r2SCAN-L predicts that CaIrCoSi2 in I-4m2, no. 119 has a density of electronic states g(E) within roughly 0.2 eV on either side of the Fermi level of 0.329 states/eV per atom.

DFT (PBEsol) gives Hf5ZrCo4 in P4/mmm, no. 123 an elastic stiffness coefficient c13 of 113.5 GPa, an elastic stiffness coefficient c33 of 186.8 GPa, an elastic stiffness coefficient c44 of 58.24 GPa, a max. atomic spin moment ms of 0.516 μ_B, a Poisson's ratio (Hill) of 0.338 and a longitudinal sound velocity vl (polycrystalline) of 4.248 km s⁻¹.